First-principles data

According to RPBE ΔSCF on r²SCAN+rVV10 geometries, a surface Mo atom (bonded to O and 10 Mo, and to O of the adsorbate; 1.1 Å below the adsorbate-free surface's top heavy atom; one of 2 alike) beside intact adsorbed OH on (110) surface of molybdenum with a 2×1 superstructure of oxygen in threefold hollows at half-monolayer coverage (at a coverage of 0.89/nm²) has a Mo 3d5/2 binding energy (referenced to the Fermi level, calibrated to one measured line) of 228.10 eV and a binding energy offset of the molybdenum 3d5/2 photoemission peak from the substrate's own peak of 0.20 eV.